Calculated properties

r2SCAN meta-GGA gives Al2CuSc [C2/m] a near-Fermi-level density of states (DOS, window half-width ≈ 0.4 eV) of 0.481 states/eV per atom and a maximum zone-centre vibrational frequency of the computational cell of 376.8 cm^-1.
r2SCAN meta-GGA gives Sc2Sr2O5 [C2/m] (under an applied pressure of 5 GPa) a lattice parameter a of 11.37 Å, a unit-cell parameter b of 4.034 Å, a unit cell dimension c of 6.433 Å, a ρ of 4.714 g/cm3, a nearest-neighbor distance averaged over all atoms of 2.147 Å and a shortest Sr–neighbor distance in the first coordination shell of 2.426 Å.
mBEEF gives Ni5CoFe2 [P2/m] (remark: doubtful: it includes the strain energy of another functional's geometry) a formation energy from the elements of -0.12 eV per atom.
r2SCAN meta-GGA gives SnRbH2 [C2] (at the lattice parameters of RbGeH2) a lowest zone-centre optic mode frequency (negative when imaginary) of 48.74 cm^-1, an average high-frequency dielectric constant of 3.930 and a static refractive index n(0) averaged over directions of 1.982.
r2SCAN meta-GGA gives Al3P2As [C222] (under an applied pressure of 1.5 GPa) a lattice parameter a of 5.508 Å, a unit-cell parameter b of 16.52 Å, a unit cell dimension c of 5.508 Å, a ρ of 2.886 g/cm3, a nearest-neighbor distance averaged over all atoms of 2.374 Å and a shortest P–neighbor distance in the first coordination shell of 2.362 Å.
HSE06 hybrid DFT gives PbCa2Sb2 [Immm] a computed E_g of 0.00 eV.
DFT-LDA predicts that CuSc2La [P4mm] has a lowest zone-centre optic mode frequency (negative when imaginary) of 78.12 cm^-1.
rSCAN predicts that AlGaBP3 [P3m1] (biaxially strained by +1.5% in the (0001) plane) has a computed E_g of 1.18 eV.
PBEsol+SOC gives HfVPtS6 [P3m1] a maximum atom-resolved spin moment of 1.150 μB and a largest single-atom μ_orb (magnitude) of 0.016 μB.
PET-OMAD-S (machine-learned potential) gives monoclinic gallium(III) oxide (biaxially strained by +3% in the (010) plane) an E_strain of 19.59 meV per atom and a mean biaxial stress (tension positive) of 9.432 GPa.
r2SCAN meta-GGA predicts that Be2CdS2Se [C222] has a ρ of 4.431 g/cm3, a nearest-neighbor distance averaged over all atoms of 2.248 Å, a lattice parameter a of 3.498 Å, a unit-cell parameter b of 6.806 Å, a unit cell dimension c of 8.610 Å and a mean distance d_avg of the 2 nearest atoms from the Be site of 2.146 Å.
MACE-MPA-0 (machine-learned potential) predicts that ZnAl3Ru6Ta2 [I4mm] has a mean atomic volume of 14.5 Å3/atom.